First-principles data

amorphous SiO2 with 4.1 OH/nm², reaction O-H* + Ti(NMe2)4 → O-Ti(NMe2)3* + HNMe2 (Ti(NMe2)4 = tetrakis(dimethylamido)titanium) at a full inhibitor layer of bis(dimethylamino)dimethylsilane (bound by SiMe2(NMe2)2 + H* → SiC4H12N* + C2H7N; 2.1 per nm²), less one molecule per cell,, 1.45 nm² cell / r2SCAN+rVV10 (remark: one patch of a glass that a learned potential made; the reference layer relaxed to a lower form; the slab has a lower form) / interatomic distance between the reacting hydrogen and nitrogen atoms at the transition state: 1.28 Å / interatomic distance between the reacting titanium and oxygen atoms at the transition state: 3.83 Å / interatomic distance between the reacting oxygen and hydrogen atoms at the transition state: 1.20 Å / interatomic distance between the reacting titanium and nitrogen atoms at the transition state: 2.06 Å